RPBE gives a Si dangling bond back-bonded to three O atoms near the Si(001)/SiO2 interface, model 3 (3.6 Å into the amorphous SiO2 from interface 2, total charge 0, reaction: Si• + HCl → Si-Cl + H) (remark: one path at one site in one model; the released atom ends up bonded, not free; not checked against measurements) an initial-state energy relative to the isolated neutral dangling bond and gas-phase HCl of 0.16 eV, a TS energy referenced to the separated reactants, neutral dangling bond and gas-phase HCl of 0.60 eV and a reaction energy referenced to isolated reactants, with the products fully separated of -0.04 eV.
r2SCAN+rVV10 predicts that one V atom on free-standing monolayer h-BN with a single N vacancy (where it lands from below) (remark: this method missed its lab check) has an out-of-plane position relative to the sheet centre plane of -1.78 Å.
HSE06 on r2SCAN geometries predicts that an O atom (bonded to 1 In and 3 Zn; 3.55 Å from the defect) at an O vacancy (charge +2; the missing O was bonded to 4 Zn; nearest metals Zn at 1.9 Å, Zn at 2.0 Å, Zn at 2.1 Å, Zn at 2.5 Å and Zn at 2.9 Å) in amorphous In-Zn oxide (In:Zn = 1:5) (remark: such values missed their lab check; a learned potential made the glass; the sign means little, as η is near 1) has a ¹⁷O quadrupole coupling constant (C_Q) of 1.76 MHz.
ωB97M-V//ωB97X-D3(BJ) predicts that the gas-phase fragmentation of TiClI⁺ to Cl⁺ and neutral TiI (remark: not checked against measurements) has an energy of dissociation at 0 K of 9.91 eV.
scalar-relativistic ωB97M-V predicts that an isolated pair of neutral He and Cs atoms (lowest electronic state found, relative to the separate atoms) (remark: not checked against measurements) has a V(r = 1.4 Å) of 9.528 eV, a V(r = 1.5 Å) of 7.002 eV, a V(r = 1.6 Å) of 5.115 eV, a V(r = 1.8 Å) of 2.682 eV, a V(r = 2 Å) of 1.386 eV and a V(r = 2.2 Å) of 0.718 eV.
HSE06 on r2SCAN geometries predicts that an H atom (neighbours Zn at 1.73 Å (which has 4 O); nearest O at 2.36 and 2.38 Å) with the most spin in its sphere at interstitial H (charge 0; as H on metal; nearest metals Zn at 1.7 Å, In at 2.5 Å, Ga at 2.6 Å, In at 2.7 Å and In at 2.7 Å) in In-Ga-Zn oxide (amorphous, 2:1:1 metal atomic ratio) (remark: a learned potential made the glass; this form is never the stable one in HSE06) has a ¹H isotropic hyperfine coupling constant of 920 MHz, a principal value of A(¹H) with the smallest magnitude of 919 MHz, a principal ¹H hyperfine coupling constant of intermediate magnitude of 920 MHz and a largest-magnitude eigenvalue of the ¹H hyperfine matrix of 922 MHz.
r2SCAN+rVV10 predicts that the etch step (*Si)2(*SiH)Si(OH) + HF(g) + H2O(g) → (*Si)(*SiH)SiF(OH) + *SiH + H2O(g) (HF breaking the Si-Si back bond, with H2O as the proton's relay) on one-OH-one-H-per-dimer Si(100)-(2×1) with all OH on the same side of the row (1.18 nm² cell) has a ΔE_ZPE for the barrier measured from the adsorbed state of -0.05 eV, a ZPVE correction to the saddle-point energy relative to isolated reactants of 0.14 eV, a zero-point correction to the co-adsorption energy of both molecules before reaction of 0.19 eV and a zero-point contribution to the reaction energy with reactants and products both at infinite separation of 0.04 eV.
HSE06 on r2SCAN geometries gives an O atom (bonded to 2 In and 1 Ga at 1.84 to 2.19 Å) in amorphous InGaZnO4 cooled from the melt at 270 K/ps (defect-free, quenched sample 3) (remark: such values missed their lab check; a learned potential made the glass) a ¹⁷O quadrupole coupling constant (C_Q) of 4.35 MHz.
ωB97X-D3(BJ) gives gaseous BCl2OCH3 a permanent dipole moment of 2.48 D.
HSE gives Sn on In's site in zinc-blende InP [F-43m] (charge +1) a diagonal element of the isotropic on-site force-constant matrix of Sn of 11.3 eV/Å².
HSE predicts that Pd on Si's site in Si2ON2 [Cmc21] has a FWHM at 300 K of the luminescence from hole capture by a centre of charge -2 of 0.65 eV.
ωB97X-D3(BJ) gives gaseous ZnCl(hfac)⁻ (doublet, anion of: chloro(hexafluoroacetylacetonato)zinc) a charge on the Zn atom from Hirshfeld population analysis (HPA) of 0.54 e, a charge on the Cl atom from Hirshfeld population analysis (HPA) of -0.41 e, a Hirshfeld charge on the hexafluoroacetylacetonato ligand of -1.13 e, a Hirshfeld N_α − N_β for the Zn atom of 0.01, a Hirshfeld N_α − N_β for the Cl atom of 0.00 and a Hirshfeld spin population on the hexafluoroacetylacetonato ligand of 0.99.
HSE gives a copper atom occupying a gallium lattice site in β-Ga2O3 [C2/m, monoclinic] (in its lowest form at each charge) (remark: the supercell may bias an open shell's anisotropy; not checked against measurements) a CTL (0/-1) referenced to the valence band edge, cell volume changed hydrostatically by -1.5% of 2.127 eV, a CTL (0/-1) referenced to the valence band edge, cell volume changed hydrostatically by +1.5% of 1.989 eV, a (0/-1) charge transition level above the VBM at -2% biaxial strain in the (001) plane of 2.197 eV, a (0/-1) charge transition level above the VBM at +2% biaxial strain in the (001) plane of 1.807 eV, a thermodynamic transition level ε(0/-1) relative to the valence band maximum, uniaxial stress along [100] giving -1% strain of 2.052 eV and a thermodynamic transition level ε(0/-1) relative to the valence band maximum, uniaxial stress along [100] giving +1% strain of 2.059 eV.
CCSD(T)//ωB97X-D3(BJ) gives gaseous SbH2 (name: antimony dihydride) (remark: not checked against measurements) an ionization energy without geometry relaxation of 8.59 eV, an adiabatic ionization energy (AIE) of 8.60 eV, a vertical electron affinity of 1.30 eV, an EA (adiabatic) of 1.33 eV and a VDE of the anion of 1.31 eV.
ωB97M-V with measured sublimation enthalpies predicts that the reaction Ru(PhEt)(chd)(g) + 4 N2H4(g) → Ru(s) + C6H6(g) + 8 HCN(g) + 10 H2(g) (PhEt: ethylbenzene, chd: 1,3-cyclohexadiene) (remark: this method missed its lab check) has a change in enthalpy on reaction, ΔH, at 298 K of 6.48 eV.
PBE0-D3(BJ) predicts that the gas-phase reaction ZnCpCl → ZnCl + Cp has a R(Zn-C_LG) in the reactant, LG = leaving group of 2.220 Å, a total Wiberg-Mayer bond order to the leaving ligand of 0.45, an atoms-in-molecules (AIM) charge on the leaving ligand in the reactant of -0.48 e and an electronic dissociation energy to unrelaxed fragments of 304 kJ/mol.